First-principles data

Calculations on a (100) slab of beta′-Cu$_{4}$Ti (8.7 Å thin film) with DFT (PBEsol) yield an electron work function of 4.62 eV.
With DFT (r2SCAN), we obtain for neutral nickel on the gold site (Ni$_{Au}$) in Au$_{2}$Ni$_{7}$ (P-31m, trigonal) (Au-rich environment, 27 atoms per supercell) a defect formation energy of -0.67 eV.
With HSE12s, we obtain for a sheet of WMoS3Se (P2/m) (2 layers) a calculated electronic band gap of 1.82 eV.
With DFT (PBEsol), we obtain for a neutral Fe vacancy in CaFeSbO5 (C2/c) (32-atom cell, from the pure elements) a defect formation energy of 5.09 eV.
With hybrid DFT (HSE06), we obtain for a neutral tellurium monovacancy (v$_{Te}$) (site 6 of 8) in Mo$_{2}$Te$_{8}$VW (P3m1, trigonal) (36-atom supercell, referenced to the pure elements) (remark: doubtful: it includes the strain energy of another functional's geometry) a defect formation energy of -0.39 eV.
With DFT (PBEsol), we obtain for Cr$_{2}$PdV (Ama2, orthorhombic) an average volume per atom of 12.6 A^3/atom.
Calculations on Zr4CoPt (I422) with PET-OMat-S (machine-learned potential) (remark: without LO-TO splitting) yield a highest Γ-point phonon frequency of 195 1/cm.
With r2SCAN+SOC, we obtain for a (100) slab of CuPd$_{2}$Sc (I4/mmm, tetragonal) (10.1 Å thin film) an electron work function of 3.85 eV.
Calculations on Cu$_{4}$Pt$_{3}$ (I4/mmm, tetragonal) with PET-OMat-S (machine-learned potential) (remark: without LO-TO splitting) yield a highest Γ-point phonon frequency of 234 1/cm.
With hybrid DFT (HSE06), we obtain for Au$_{2}$Mg$_{2}$Y (I4/mmm, tetragonal) a density of states within about 0.4 eV of the Fermi energy of 0.448 states/eV per atom.
With DFT (PBEsol), we obtain for a (10-10) slab of Mn$_{4}$TiZr (P-3m1, trigonal) (4.1 Å thin film) (remark: doubtful) an electron work function of 3.68 eV.
With r2SCAN+D3(BJ)-ATM, we obtain for a neutral cadmium monovacancy (V$_{Cd}$) (site 4 of 6) in Cd$_{6}$SSe$_{7}$Zn$_{2}$ (P3m1, trigonal) (48-atom supercell, referenced to the pure elements) (remark: doubtful: it includes the strain energy of another functional's geometry) a defect formation energy of 3.71 eV.
Calculations on a substitutional iridium impurity at the hafnium site (Ir$_{Hf}$) in 1T-hafnium(IV) sulfide (site fraction 1/9) with DFT-LDA (remark: doubtful: it includes the strain energy of another functional's geometry) yield a substitution energy of 4.70 eV.
With DFT (PBEsol), we obtain for the (100) surface of Zn2SnGeAs4 (I-4) (5.7 Å film) a surface energy of 0.70 J m-2.
With SevenNet-0 (machine-learned potential), we obtain for CaIn2PbBr6 (R3) an average volume per atom of 37.6 A^3/atom.
In experiments on bulk Al3Mn (phase not stated), the band gap is 0 eV (metallic, no gap). Calculations on a (100) slab of Al$_{3}$Mn (P4$_{2}$/mnm, tetragonal) (6.2 Å thin film) with hybrid DFT (HSE06) yield a calculated electronic band gap of 0.00 eV.
Calculations on GaNi$_{3}$Pt$_{4}$ (I4/mmm, tetragonal) with PET-OMat-S (machine-learned potential) (remark: without LO-TO splitting) yield a highest Γ-point phonon frequency of 230 1/cm.
Calculations on Ge$_{5}$Si$_{3}$ (Amm2, orthorhombic) with PET-MAD-S 1.6 (machine-learned potential) yield an average volume per atom of 23.0 A^3/atom.
Calculations on a (100) slab of Cd$_{4}$HgS$_{4}$Te (Imm2, orthorhombic) (6.4 Å thin film) with hybrid DFT (HSE06) yield a surface energy of 0.33 J m-2.
With HSE06+D3(BJ), we obtain for a nanosheet of FeNbSe$_{2}$ (P2$_{1}$/c, monoclinic) (N = 2 layers) an electron work function of 4.74 eV.
Calculations on a (11-20) slab of Sc$_{2}$SeSi (R-3m, rhombohedral) (7.6 Å thin film) with vdW-DF2 (remark: doubtful: it includes the strain energy of another functional's geometry) yield a surface energy of 1.15 J m-2.
With DFT (r2SCAN), we obtain for a (100) slab of Se$_{4}$SiY$_{5}$ (I4/m, tetragonal) (13.6 Å thin film) (remark: doubtful) a density of states within about 0.2 eV of the Fermi energy of 0.476 states/eV per atom.
With hybrid DFT (HSE06), we obtain for a (100) slab of CaCu$_{2}$GeSe$_{4}$ (I-42m, tetragonal) (6.1 Å thin film) a CBM depth below vacuum of 3.59 eV.
With DFT (r2SCAN), we obtain for a (001) slab of Au$_{3}$La$_{2}$Pd$_{2}$ (C2/m, monoclinic) (20.1 Å thin film) a surface energy of 1.14 J m-2.
With DFT (r2SCAN), we obtain for a neutral titanium interstitial (Ti$_{i}$) in dititanium carbide (Ti$_{2}$C) (P-3m1, trigonal) (27-atom simulation cell) a density of states within about 0.4 eV of the Fermi energy of 0.822 states/eV per atom.
Calculations on Pt$_{2}$Ta$_{3}$V$_{3}$ (R32, rhombohedral) with SCAN+rVV10 yield a density of states within about 0.4 eV of the Fermi energy of 1.050 states/eV per atom.
With DFT (r2SCAN), we obtain for a substitutional cerium impurity at the tantalum site (Ce$_{Ta}$) in orthorhombic lanthanum orthotantalate (site fraction 1/4) (remark: doubtful: it includes the strain energy of another functional's geometry) a substitution energy of 2.46 eV.
With DFT (r2SCAN), we obtain for GaN$_{6}$Sc$_{5}$ (C2/m, monoclinic) a formation energy of -1.84 eV/atom.
With DFT (PBEsol), we obtain for a substitutional lead impurity at the indium site (Pb$_{In}$) in B1 indium monoarsenide (site fraction 1/16) (remark: doubtful) a substitution energy of 0.09 eV.
With PET-MAD-S 1.6 (machine-learned potential), we obtain for C$_{2}$SeSnZr$_{4}$ (P-6m2, hexagonal) a formation energy of -1.17 eV/atom.
With r2SCAN+SOC, we obtain for a neutral Zn vacancy in LaZnSi (I-4m2) (30-atom cell, from the pure elements) (remark: doubtful: it includes the strain energy of another functional's geometry) a defect formation energy of 1.37 eV.
With hybrid DFT (HSE06), we obtain for a (110) slab of B2 CoSc (13.0 Å thin film) a net magnetization of 0.28 μB/atom.